Simulation summary

Task: estimate the PBEsol on HSE06 geometries result for the Ag_Sn defect in rutile tin dioxide (charge -1, spin 1, about D2h symmetry, nucleus: Sn with 6 O at 2.06 to 2.07 Å, 5.86 Å from the atom with the most spin, mean of 12 alike).
Answer: N↑ − N↓ in the atom's Voronoi cell 0.000 electrons